| compound | symmetry | system | theory | remark | result |
|---|---|---|---|---|---|
| substitutional Sc at a lattice site 4.0 Å below the ferromagnetic Ni(111) surface | - | - | rev-vdW-DF2 | this method missed its lab check on pure metals | substitution energy of Sc for Ni relative to solid Sc and ferromagnetic bulk Ni -1.03 eV |
| hydroxylated monoclinic HfO2(-111), with 2.3 terminal OH and 2.3 bridging OH per nm² | - | reaction O-H* + O-Zr(C5H5)(NMe2)2* → (O)2Zr(C5H5)(NMe2)* + HNMe2 (later ligand exchange; following O-H* + ZrCp(NMe2)3 → O-Zr(C5H5)(NMe2)2* + HNMe2; the grafted Zr is bonded to two O of the surface), 1.31 nm² cell | r²SCAN+rVV10 | - | zero-point vibrational energy correction to the barrier height -0.15 eV; difference in zero-point energy between the separated products and the reactant state (products minus reactant) -0.06 eV |
| Al(C2H5)3_ads → Al(C2H5)2_ads + C2H5_ads on the Al/Rh-terminated (110) face of RhAl (areal density of preadsorbed Rh = 15.8 nm⁻²) | - | 1.01 nm² cell | RPBE//rev-vdW-DF2 | - | transition-state energy referenced to the vapor-phase reactant -1.13 eV; ΔETS relative to the clean surface (gas-phase reference for both) -1.33 eV |
| Au (gold) | Fm-3m | freestanding (111) thin film (t = 0.71 nm), 3 atomic layers, with 6.8 Cl atoms/nm² adsorbed in an ordered layer on the top face, 300 K, current along [1-21] | PBEsol + non-self-consistent spin-orbit coupling on rescaled r²SCAN geometries | not checked against measurements; the adsorbed atoms are so close that they probably repel and overlap | ballistic Landauer conductance per unit width at μ − EF = -0.2 eV 7.20 G₀/nm; ballistic Landauer conductance per unit width at μ − EF = -0.1 eV 7.69 G₀/nm; ballistic Landauer conductance per unit width at μ − EF = +0.1 eV 6.76 G₀/nm; ballistic Landauer conductance per unit width at μ − EF = +0.2 eV 6.85 G₀/nm |
| a 6-layer stack of WS2 in AbA BcB AbA CaC BcB CaC stacking | - | sites lettered from the bottom, anions in capitals | r²SCAN+rVV10 | not checked against measurements | layer-projected weight of the valence band maximum (VBM) on layer 6 from the bottom 0.00 %; vacuum-aligned CBM at fractional position 0.53 along Γ→K (top-side vacuum reference) -4.065 eV; CBM weight on layer 1 from the bottom 1 %; CBM weight on layer 2 from the bottom 3 %; CBM weight on layer 3 from the bottom 12 %; CBM weight on layer 4 from the bottom 30 % |
| 4H-silicon carbide | P6_3mc | pair made of antisite carbon on the silicon sublattice and antisite carbon on the silicon sublattice (CSi–CSi), 4H polytype, charge +2, on the Si site with 4 C at 1.88 to 1.89 Å | r²SCAN | - | QTAIM charge of a single C atom 2.9 Å away from the defect centre -1.79 e; QTAIM charge of a single C atom 3.4 Å away from the defect centre -1.86 e; QTAIM charge of a single Si atom 3.8 Å away from the defect centre 2.70 e; QTAIM charge of a single Si atom 3.9 Å away from the defect centre 2.69 e; average partial charge from Bader analysis of 2 silicon atoms 4.1 Å away from the defect center 2.71 e; QTAIM charge of a single Si atom 4.4 Å away from the defect centre 2.70 e |
| α-cristobalite SiO2(101) slab with 4.9 single Si–OH groups per square nanometer of surface | - | reaction O-H* + O-Zr(NMe2)3* → (O)2Zr(NMe2)2* + HNMe2 (later ligand exchange; following O-H* + Zr(NMe2)4 → O-Zr(NMe2)3* + HNMe2; the grafted Zr is bonded to one O and one OH of the surface), 1.63 nm² cell | HSE06-D3(BJ)//r²SCAN+rVV10 | the starting surface has a lower form | E_LUMO of the reacted slab vs. vacuum (any gas-phase product removed) -1.33 eV |
| cubic diamond (carbon) | - | selenium substitutional (SeC), net spin 1 μB at charge +1 and 0 μB at charge 0 | r²SCAN | such barriers missed their lab check, and real ones can be far lower | Marcus activation energy for electron capture by the defect in charge state +1 0.38 eV |
| hydroxylated rutile SnO2(110), with 4.7 terminal OH and 4.7 bridging OH per nm² | - | ordered monolayer of the silanetriol C8H20O3Si (O-H* + R-Si(OH)3 → O-Si(OH)2R* + H2O, R = octyl), 3.11 molecules per nm², 2 per cell | rev-vdW-DF2 | this kind of calculation missed its lab check; sensitive to the slab's thickness; such tilts were far too large; the silanes aren't cross-linked | mean chain tilt from the substrate normal 55.5 ° |
| amorphous In-Ga-Zn oxide (In:Ga:Zn = 2:1:3) | - | Ga atom (bonded to 4 O at 1.82 to 1.89 Å) (the higher in coupling of 2 such), defect-free, quenched sample 3 | HSE06 on r²SCAN geometries | such values missed their lab check; a learned potential made the glass | gallium-71 quadrupolar coupling C_Q -12.2 MHz |
| an Al vacancy near the interface of pseudomorphic Al0.5Ga0.5N on GaN(0001) | - | 6.0 Å into the Al0.5Ga0.5N from interface 2, the N face, (000-1), of GaN against Al0.5Ga0.5N, at a site bonded to 4 N | TASK | one site in one model; the defect moves or rebonds away from this site; a broken-symmetry spin state; the same calculation in HSE06 missed its lab check | spacing of the (q/q−1) and (q+1/q) charge transition levels, U_eff = ε(q/q−1) − ε(q+1/q), at q = +1 0.19 eV |
| wurtzite cadmium sulphide | P6_3mc | scandium incorporated on the cadmium sublattice (ScCd), with the pure elements as reservoirs | HSE06 | a hybrid suits this metal reservoir poorly; not checked against measurements | formation energy (EF = Eg/2) -3.17 eV; favored charge state for the Fermi level at the gap center 1 e; defect formation energy ΔHD,q (q = +1, EF = EV) -4.29 eV |
| amorphous Ga-Zn oxide (Ga:Zn = 5:1) | - | Ga atom (neighbours O at 1.87, 1.88, 1.90 and 1.92 Å; nearest metal Ga at 2.94 Å; 2.16 Å from the defect) at an O vacancy (charge +2; the missing O was bonded to 3 Ga; nearest metals Ga at 1.9 Å, Ga at 2.2 Å, Ga at 2.3 Å, Ga at 3.0 Å and Ga at 3.5 Å) | LAK on r²SCAN geometries | such values missed their lab check; a learned potential made the glass | gallium-71 quadrupolar coupling C_Q 30.9 MHz; ηQ 0.12 |
| hydrolytic cleavage of the Ge–O bond in a Ge(OH)F2-OSiH3 cluster representing the oxide of SiGe in water | - | 3 further explicit waters, in pure water, associative path | ωB97M-V/C-PCM//B3LYP-D4 | this method missed its lab check | ΔG‡ at 25 °C (maximum rise in G from the reactants or any prior on- or off-path minimum) 29.5 kJ/mol; log10 of the Eyring rate constant per bond (s⁻¹) in pure water at 25 °C 7.6 |
| gas-phase formation of RuF2(CO)3 and HCl from RuClF(CO)3 and HF by protonolysis | - | - | PW6B95-D3(BJ)//ωB97X-D3(BJ) | the same calculation in ωB97M-V missed its lab check on transition metals' reaction enthalpies | ΔHr(T = 298 K) 54.3 kJ/mol |
| Rh(hfac)(CO)2 adsorbed on Rh(211) precovered with 5.6 NH per nm² | - | 1.78 nm² cell, hfac: hexafluoroacetylacetonate | rev-vdW-DF2 | - | maximum C–C bond distance in the adsorbate 1.54 Å; longest C-F bond length in the adsorbate 1.36 Å |